DFT results

Cd3Be2Se2Te3 (space group R3m)
functional: HLE16
hole mass (harmonic mean over directions): 0.477 m_e

Hf2PtSe4Te2 (space group Cm)
functional: r²SCAN+D3(BJ)
hole mass (harmonic mean over directions): 0.242 m_e